Simulation summary

| Compound | Symmetry | Functional | net moment per magnetic atom from an unconstrained noncollinear calculation [μB] |
|---|---|---|---|
| trigonal Ir₂BiO₆ | P3̄1m, no. 162 | r2SCAN | 0.00 |
| triclinic Ti₅Zr₃Fe₃Li₄Na₉O₂₇ | P1, no. 1 | r2SCAN | 1.67 |
| CaMnFe4O8 | R3m | r²SCAN+U | 0.00 |
| rhombohedral Rb₂GeIr₃O₁₂ | R3̄m, no. 166 | r2SCAN | 0.00 |